Computed values

Sn2MnTe4 (space group R-3m) (in the Ge2MnTe4 lattice) was studied in r2SCAN+rVV10, where its net spin moment equals 0.6 μB per atom.
Within rev-vdW-DF2, Sn2PtS3Se3 (space group P3m1) (at 1.5 GPa) is found to have a mean atomic volume of 22 Å³ per atom.